Computed values

Calculations on rock-salt BaO (stress-free, space group Fm-3m) with r2SCAN+rVV10 (remark: not checked against measurements) yield a shortest pseudocubic lattice constant of 5.521 Å, a middle pseudocubic lattice constant of 5.521 Å, a longest pseudocubic lattice constant of 5.521 Å, a volume per formula unit of 42.08 Å³ and a largest displacement from an ideal site of 0.00 Å.
Calculations on CaSnO3 (perovskite) (SG Pnma, stress = 0) with r2SCAN+rVV10 (remark: not checked against measurements) yield a shortest pseudocubic lattice constant of 3.936 Å, a middle pseudocubic lattice constant of 3.949 Å, a longest pseudocubic lattice constant of 3.949 Å, a volume per formula unit of 61.37 Å³ and a largest displacement from an ideal site of 0.62 Å.